Calculated properties

tetragonal MnTiPb2O6 [P4/mmm]; PET-OMat-S (machine-learned potential); volume: 12.2 Å³/atom
tetragonal Al2NiCo [P4/mmm], +2% equibiaxial strain in (001); DFT (PBEsol); strain normal to the (001) plane: -2.840 %
Hf2ZrMoN4 [P3m1]; DFT (LDA); calculated band gap: 0.00 eV
rhombohedral MnCrO3 [R-3]; RPBE; net magnetic moment: 0.20 μB/atom
trigonal PtWS2Se2 [P-3m1]; PBE+D3(BJ) (remark: doubtful); density of states within about 0.2 eV of the Fermi level: 0.200 states/eV per atom
Al; DFT (PBEsol); transverse speed of sound in a polycrystal: 3.317 km/s; elastic Debye temperature: 438.5 K; vs observed: transverse speed of sound = 3100 m/s (fcc, 293 K), Debye temperature = 395 K (fcc)
Li2Ga5 [P4/mbm]; PET-OMAD-S (machine-learned potential); bulk modulus: 49 GPa
HfTi3O8 [C222]; SCAN; calculated smallest direct gap: 2.667 eV